Computed values

When C13H12N2O2 in P-1 (+2.4% biaxial strain in the (001) plane, other dimensions held) is calculated with HSE06+D3, the mean distance to the nearest neighbour is 1.149 Å and the shortest distance from C to its first shell of neighbours is 1.081 Å.